LiInSnO4 (space group Imma, no. 74)
functional: HSE06
energy of formation: -1.7 eV per atom

Pb2MgMoO6 (space group Pmn2_1, no. 31)
functional: r2SCAN
energy of formation: -2.0 eV per atom

KAlHF3 (space group Pmmm, no. 47)
functional: r2SCAN+rVV10
energy of formation: -2.8 eV per atom

thallium(I) pertechnetate (space group P2_1/c, no. 14)
functional: r2SCAN+rVV10
energy of formation: -1.5 eV per atom

YbNiBN (space group P4/nmm, no. 129)
functional: r2SCAN
energy of formation: -1.1 eV per atom

Cs2Cd6As5 (space group I4/mmm, no. 139)
functional: r2SCAN
energy of formation: -0.4 eV per atom

BaPdSb (space group P-6m2, no. 187)
functional: r2SCAN+rVV10
energy of formation: -1.0 eV per atom

ZrVO3(PO4) (space group P-3, no. 147)
functional: PBEsol
energy of formation: -2.7 eV per atom

lithium aluminum bromide (space group P2_1/m, no. 11)
functional: r2SCAN
energy of formation: -1.5 eV per atom

LiSnN (space group P6_3mc, no. 186)
functional: optB86b-vdW
energy of formation: -0.3 eV per atom

Sc2PCl2 (space group R-3m, no. 166)
functional: r2SCAN+rVV10
energy of formation: -2.2 eV per atom

Li2ZnTiO4 (space group I-4)
functional: r2SCAN
energy of formation: -2.5 eV per atom